Calculated properties

1. hydroxylated (0001) surface of hexagonal La2O3 with 10.0 OH groups per nm², surface O atom (bonded to 2 H and 2 La; donating an H bond to F, donating an H bond to O; 0.1 Å above the adsorbate-free surface's top heavy atom) beside reacted HF (split into F (on La) and H (on O)), coverage 0.83 per nm²: r²SCAN ΔSCF on r²SCAN+rVV10 geometries (remark: its lab check passed, but had no case like this; one of several forms of this termination; the surface is metastable, as it has a lower form; the substrate's O line converged slowly; other products may be lower) initial-state part of the O 1s shift (relative to the substrate's own line) 2.25 eV
2. a-InZnO (In:Zn = 1:2), Zn atom (bonded to 5 O; 3.03 Å from the defect) at an O vacancy holding two H (charge +2; as one H on metal and a hydroxyl; the missing O was bonded to 1 In and 3 Zn; nearest metals Zn at 1.9 Å, Zn at 2.0 Å, In at 2.2 Å, Zn at 2.2 Å and Zn at 2.8 Å): LAK on r²SCAN geometries (remark: such values missed their lab check; a learned potential made the glass) quadrupole coupling C_Q of ⁶⁷Zn -9.8 MHz
3. gas-phase reaction SiHCl2N(CH3)2 + HCl → SiCl3N(CH3)2 + H2: ωB97X-D3(BJ) activation entropy at 298 K and 1 bar (from separated reactants, singlet path) -153.4 J/(mol K), zero-point contribution to the activation enthalpy (from separated reactants, singlet path) 2.5 kJ/mol
4. 4-atom zinc cluster on the (110) surface of molybdenum, unreacted with the surface: RPBE (remark: the same calculation in r2SCAN+rVV10 missed its lab check) energy of the heaped or upright form less the flat-lying form 0.83 eV
5. clean monoclinic HfO2(-111), reaction AlMe2* → AlMe* + Me* (further dissociation; following AlMe3 → AlMe2* + Me*; the grafted Al is bonded to two O of the surface), 1.31 nm² cell: r²SCAN+rVV10 zero-point correction to the activation barrier -0.04 eV, zero-point correction to the reaction energy -0.03 eV
6. (100) surface of Si0.5Ge0.5 in the 2×1 reconstruction with one H at each end of every dimer, etch step (*Ge)2(*SiH)Ge• + FNO(g) → (*Ge)2(*SiH)GeF + NO(g) (the dangling bond taking F from FNO), 1.22 nm² cell: HSE06-D3(BJ)//r²SCAN+rVV10 (remark: its k-points omit Γ, so the gap may be too wide; one random arrangement of the alloy) computed gap of the thin slab with its surface states (before the step) 1.24 eV, highest occupied level of the slab (before the step, relative to vacuum) -5.15 eV, lowest unoccupied level of the slab (before the step, relative to vacuum) -3.92 eV, computed gap of the thin slab with its surface states (after the step, with any gaseous product gone) 2.04 eV, highest occupied level of the slab (after the step, with any gaseous product gone, relative to vacuum) -5.60 eV, lowest unoccupied level of the slab (after the step, with any gaseous product gone, relative to vacuum) -3.56 eV
7. interstitial O in amorphous In-Ga-Zn oxide (In:Ga:Zn = 2:1:3), charge -2, as an oxide ion, with O bonded to Zn at 1.90 Å, Ga at 1.91 Å, Zn at 1.95 Å, Zn at 2.09 Å: DFT (r2SCAN) (remark: a learned potential made the glass) highest harmonic wavenumber of the defect's atoms, with the host held 561 cm-1, Bader charge of that O -1.31 e
8. monoclinic zirconia in P21/c, #14, fluorine atom occupying an oxygen lattice site adjacent to a nitrogen atom occupying an oxygen lattice site, charge +1, spin 1/2, on the O site with 3 Zr at a mean 2.09 Å and the O site with 3 Zr at a mean 2.09 Å, about C1 symmetry, nucleus: Zr with 6 O at 2.06 to 2.30 Å and 1 N at 2.15 Å, 2.15 Å from the atom with the most spin: PBEsol on HSE06 geometries (remark: this charge is never the stable one; the isotropic part is numerically unsure by about 3 MHz; the isotropic part lacks core polarization) isotropic ⁹¹Zr hyperfine coupling a 11.6 MHz
9. monolayer of ZrS2 atop a polar In2Te3 monolayer isostructural with α-In2Se3, 2×2 on √3×√3 cells, rotated by 30°, the polar layer strained to fit, the polar layer's dipole away from ZrS2, which lies on its sixfold side: HSE06 on r²SCAN+rVV10 geometries (remark: not checked against measurements) valence band maximum relative to the vacuum above (at 0.40 of the way from Γ to K in the supercell's folded zone) -5.923 eV, share of the valence band maximum on layer 1 from the bottom 100 %, share of the valence band maximum on layer 2 from the bottom 0.00 %, conduction band minimum relative to the vacuum above (at Γ in the supercell's folded zone) -5.119 eV, share of the conduction band minimum on layer 1 from the bottom 1 %, share of the conduction band minimum on layer 2 from the bottom 99 %
10. hydroxyl-terminated wurtzite ZnO(0001) with bridging OH at a surface density of 5.6 nm⁻², adsorbed product of the step O-GaMe2* + H2O → O-GaMe(OH)* + CH4 (earlier: GaMe3 binds at O-H and loses Me as CH4), coverage 0.92 per nm²: r²SCAN on r²SCAN+rVV10 geometries (remark: the slab has an unscreened polarization field; the product may have lower forms) shift of the vacuum level by the adsorbate (relative to the adsorbate-free surface) 0.89 eV
11. hydroxylated (101) face of α-cristobalite SiO2 with 4.9 OH nm⁻² present as single silanols, band of the antisymmetric C-H stretch of CH3 bonded to Mo (one mode per cell) at the reacting site after the step O-MoCl4* + AlMe3 → O-MoMeCl3* + AlMe2Cl (earlier: MoCl5 binds at O-H and loses Cl as HCl), 1.6 nm² cell: r²SCAN+rVV10 (remark: such values missed their lab check in r2SCAN+rVV10; the product may have lower forms) harmonic wavenumber 3159 cm-1, anharmonic wavenumber (Morse estimate) 3032 cm-1, harmonic wavenumber with D in place of H 2344 cm-1
12. BAs (F-43m) with C on 1.56% of the As sites (5.7×10²⁰ cm⁻³), periodic array of neutral dopants, at the undoped r2SCAN lattice, no spin-orbit coupling: DFT (r2SCAN) (remark: the same calculation in HSE06 missed its lab check) optical effective mass (undoped host with as many holes in rigid bands) 0.327 m_e, unscreened plasma energy (undoped host with as many holes in rigid bands) 1.55 eV
13. ruthenium monosilicide (RuSi) in Pm-3m, #221, vacancy-mediated cobalt diffusion, on Ru's site, paired with a vacancy of Ru: optB86b-vdW on r²SCAN geometries (remark: the same calculation in r2SCAN missed its lab check; an upper bound) activation energy of diffusion at a fixed vacancy concentration 3.39 eV
14. amorphous indium gallium zinc oxide with an atomic ratio of In:Ga:Zn = 2:3:1, Zn atom (with a share of the trapped electrons; neighbours O at 1.94, 1.99 and 2.00 Å; nearest metal In at 2.82 Å; 3.69 Å from the defect) at interstitial H (charge -1; as a hydroxyl; nearest metals Ga at 2.5 Å, In at 2.7 Å, In at 2.8 Å, In at 3.0 Å and Ga at 3.0 Å): DFT (r2SCAN) (remark: such values missed their lab check; a learned potential made the glass; it may ionize in a larger cell; metals trap two of the electrons, and in HSE06 such forms are almost never as stable as charge +1) quadrupole coupling C_Q of ⁶⁷Zn 24.0 MHz, field-gradient asymmetry η 0.56
15. Co substituting for Al at the Σ5 (210)[001] symmetric tilt grain boundary in CsCl-type RuAl, 0.84 solute atoms per nm²: DFT (PBEsol) (remark: the functionals differ on the solute's moment) magnetic moment of the Co solute 1.26 μB
16. bare Al(111) surface, band of the Mo-Cl stretch of Cl bonded to Mo (one mode per cell) at the reacting site after the step MoO2Cl2 → MoOCl2* + O*, 1.1 nm² cell: r²SCAN+rVV10 (remark: the product may have lower forms) mean length of the stretching bonds 2.358 Å, Cartesian force constant between the bond's two atoms (along the bond) 9.3 eV/Å², share of the named motion in the band 74 %
17. GaN(0001) with 0.75 ML Cl (relative to top-layer Ga), etch step *GaCl + *N + HF(g) + HF(g) → *GaCl-F + *N-H + HF(g), where F is shared with Ga and Ga (HF splitting its H-F bond over GaCl and N, with a second HF as the proton's relay), at a site where one N atom starts bonded to Ga at 1.93, Ga at 1.94, Ga at 1.95, Ga at 1.98 Å, 1.05 nm² cell: rev-vdW-DF2//r²SCAN+rVV10 (remark: not checked against measurements; a higher saddle may lie on the way; other bonds change too; the polar slab has an unscreened field; the product isn't quite the equation's; the saddle covers only a later part of the step; the saddle covers only part of the step) reverse barrier (from an intermediate) 0.72 eV
18. amorphous Ti72B18N10, melt-quenched, atoms at rest: PBEsol + Kubo-Greenwood (remark: the same calculation in r2SCAN missed its lab check on glasses; a learned potential made the glass) residual resistivity 176 μΩ cm
19. tungsten (W) in Im-3m, #229, randomly distributed Zr_W substitutional defects, 12.0 per 100 lattice sites, atoms at rest, averaged over directions: LDA + Kubo-Greenwood on PBEsol geometries (remark: spin-orbit coupling, which is left out, would probably raise it) residual resistivity 14.9 μΩ cm, residual resistivity per defect concentration 1.2 μΩ cm per % of sites
20. α-alumina, carbon atom occupying an oxygen lattice site adjacent to a silicon atom occupying an aluminum lattice site, charge 0, spin 1/2, about C1 symmetry, nucleus: O with 4 Al at 1.86 to 1.97 Å, 2.73 Å from the atom with the most spin: hybrid DFT (HSE06) principal ¹⁷O hyperfine value (smallest in size) -22.3 MHz, principal ¹⁷O hyperfine value (middle in size) -22.3 MHz, principal ¹⁷O hyperfine value (largest in size) -39.8 MHz, core-polarization part of the isotropic ¹⁷O hyperfine coupling 4.23 MHz
21. amorphous indium gallium zinc oxide with an atomic ratio of In:Ga:Zn = 1:4:1, In atom (bonded to 5 O; 3.69 Å from the defect) at an O vacancy holding two H (charge 0; as two H on metals; the missing O was bonded to 3 Ga; nearest metals Ga at 2.1 Å, Ga at 2.3 Å, Ga at 2.9 Å, Zn at 3.0 Å and Ga at 3.2 Å): LAK on r²SCAN geometries (remark: such values missed their lab check, which had only other elements; a learned potential made the glass; includes a lasting rearrangement of the glass) quadrupole coupling C_Q of ¹¹⁵In -199 MHz
22. gas-phase dissociation VCp(OH)⁻ → VCp + OH⁻: ωB97M-V//ωB97X-D3(BJ) (remark: not checked against measurements; the ion is at best metastable) dissociation energy at 0 K 3.47 eV
23. interstitial Y in H-free amorphous SiOC at 9% C, charge +1, Fermi level at mid-gap, mean over cells' lowest sites: r²SCAN+rVV10 on r²SCAN geometries (remark: not checked against measurements; the glass is a bond-switching model) solution energy (against bulk Y) -1.77 eV, solution energy (against a free Y atom) -6.11 eV
24. diamond cubic Si in Fd-3m, Au on Si's site next to interstitial vanadium (V, which isn't a vacancy), charge +1, spin 1/2, about C2v symmetry, nucleus: V with 9 Si at 2.43 to 2.77 Å and 1 Au at 2.75 Å, part of the defect and with the most spin: DD-PBE0 on HSE06 geometries (remark: not checked against measurements; the ground state is unsure; may be spin-contaminated) quadrupole coupling eQVzz/h of ⁵¹V 3.63 MHz